Simulation summary

Q: What does SevenNet-l3i5 (machine-learned potential) give for ScTiAu$_{2}$ in Pmma?
A: The minimum optical phonon frequency ω$_{min}$ at the Γ point (imaginary modes negative) is 42.56 1/cm.

Task: estimate the DFT (PBEsol) result for MgZn$_{4}$S$_{3}$Te$_{2}$ in Imm2 (+2% uniaxial strain along [100], other dimensions held) (remark: doubtful).
Answer: mean high-frequency relative permittivity 6.878 and directionally averaged long-wavelength refractive index 2.623